SrAg4As2 in P42/mnm by DFT (r2SCAN) → formation enthalpy -0.4 eV/atom
RbLi2YBr6 in R3 by r2SCAN+rVV10 → formation enthalpy -1.9 eV/atom